Calculated properties

scalar-relativistic MP2 run on two-atom system of uncharged Rb and Ag in free space, lowest electronic state found, head-on collision, by centre-of-mass energy (remark: not checked against measurements) finished: apsis of the collision at 1000 eV = 0.672 Å, apsis of the collision at 3000 eV = 0.4743 Å
scalar-relativistic MP2 run on two-atom system of uncharged Co and Hg in free space, lowest electronic state found, head-on collision, by centre-of-mass energy (remark: not checked against measurements) finished: apsis of the collision at 1 eV = 2.093 Å, apsis of the collision at 3 eV = 1.915 Å
scalar-relativistic MP2 run on two-atom system of uncharged Ru and Bi in free space, lowest electronic state found, head-on collision, by centre-of-mass energy (remark: not checked against measurements) finished: apsis of the collision at 300 eV = 1.009 Å
scalar-relativistic PBE0 run on two-atom system of uncharged Sr and Au in free space, lowest electronic state found, head-on collision, by centre-of-mass energy (remark: not checked against measurements) finished: apsis of the collision at 1000 eV = 0.718 Å, apsis of the collision at 3000 eV = 0.523 Å
scalar-relativistic Hartree-Fock run on two-atom system of uncharged Cr and Pd in free space, lowest electronic state found, head-on collision, by centre-of-mass energy (remark: not checked against measurements) finished: apsis of the collision at 1 eV = 2.102 Å, apsis of the collision at 3 eV = 1.863 Å, apsis of the collision at 10 eV = 1.585 Å, apsis of the collision at 30 eV = 1.320 Å, apsis of the collision at 100 eV = 1.037 Å, apsis of the collision at 300 eV = 0.811 Å
scalar-relativistic PBE0 run on two-atom system of uncharged F and Sr in free space, lowest electronic state found, head-on collision, by centre-of-mass energy (remark: not checked against measurements) finished: apsis of the collision at 1000 eV = 0.4436 Å, apsis of the collision at 3000 eV = 0.2895 Å
scalar-relativistic ωB97M-V run on two-atom system of uncharged Pd and Te in free space, lowest electronic state found, head-on collision, by centre-of-mass energy (remark: not checked against measurements) finished: apsis of the collision at 1 eV = 1.949 Å, apsis of the collision at 3 eV = 1.862 Å, apsis of the collision at 10 eV = 1.693 Å, apsis of the collision at 30 eV = 1.484 Å, apsis of the collision at 100 eV = 1.224 Å, apsis of the collision at 300 eV = 0.976 Å
scalar-relativistic LDA run on two-atom system of uncharged B and Si in free space, lowest electronic state found, head-on collision, by centre-of-mass energy (remark: not checked against measurements) finished: apsis of the collision at 1 eV = 1.365 Å, apsis of the collision at 3 eV = 1.302 Å, apsis of the collision at 10 eV = 1.154 Å, apsis of the collision at 30 eV = 0.921 Å, apsis of the collision at 100 eV = 0.643 Å, apsis of the collision at 300 eV = 0.4452 Å
scalar-relativistic LDA run on two-atom system of uncharged I and W in free space, lowest electronic state found, head-on collision, by centre-of-mass energy (remark: not checked against measurements) finished: apsis of the collision at 300 eV = 1.004 Å, apsis of the collision at 1000 eV = 0.750 Å, apsis of the collision at 3000 eV = 0.553 Å
scalar-relativistic CCSD(T) run on an isolated pair of neutral Ar and In atoms, lowest electronic state found, head-on collision, by centre-of-mass energy (remark: not checked against measurements) finished: apsis of the collision at 1000 eV = 0.589 Å, apsis of the collision at 3000 eV = 0.3974 Å
scalar-relativistic MP2 run on two-atom system of uncharged F and Cu in free space, lowest electronic state found, head-on collision, by centre-of-mass energy (remark: not checked against measurements) finished: apsis of the collision at 1 eV = 1.292 Å, apsis of the collision at 3 eV = 1.250 Å, apsis of the collision at 10 eV = 1.151 Å, apsis of the collision at 30 eV = 1.000 Å, apsis of the collision at 100 eV = 0.783 Å, apsis of the collision at 300 eV = 0.580 Å
scalar-relativistic Hartree-Fock run on an isolated pair of neutral S atoms, lowest electronic state found, head-on collision, by centre-of-mass energy (remark: not checked against measurements) finished: apsis of the collision at 1 eV = 1.547 Å, apsis of the collision at 3 eV = 1.486 Å, apsis of the collision at 10 eV = 1.356 Å, apsis of the collision at 30 eV = 1.180 Å, apsis of the collision at 100 eV = 0.926 Å, apsis of the collision at 300 eV = 0.654 Å
scalar-relativistic MP2 run on an isolated pair of neutral Be and Bi atoms, lowest electronic state found, head-on collision, by centre-of-mass energy (remark: not checked against measurements) finished: apsis of the collision at 300 eV = 0.629 Å, apsis of the collision at 1000 eV = 0.4107 Å
scalar-relativistic MP2 run on two-atom system of uncharged Nb and Ru in free space, lowest electronic state found, head-on collision, by centre-of-mass energy (remark: not checked against measurements) finished: apsis of the collision at 30 eV = 1.300 Å, apsis of the collision at 100 eV = 1.103 Å, apsis of the collision at 300 eV = 0.901 Å, apsis of the collision at 1000 eV = 0.675 Å, apsis of the collision at 3000 eV = 0.4782 Å
scalar-relativistic Hartree-Fock run on two-atom system of uncharged Hf and Re in free space, lowest electronic state found, head-on collision, by centre-of-mass energy (remark: not checked against measurements) finished: apsis of the collision at 300 eV = 0.976 Å, apsis of the collision at 1000 eV = 0.753 Å, apsis of the collision at 3000 eV = 0.575 Å
scalar-relativistic Hartree-Fock run on two-atom system of uncharged P and Se in free space, lowest electronic state found, head-on collision, by centre-of-mass energy (remark: not checked against measurements) finished: apsis of the collision at 1 eV = 1.710 Å, apsis of the collision at 3 eV = 1.629 Å, apsis of the collision at 10 eV = 1.471 Å, apsis of the collision at 30 eV = 1.265 Å, apsis of the collision at 100 eV = 0.982 Å, apsis of the collision at 300 eV = 0.725 Å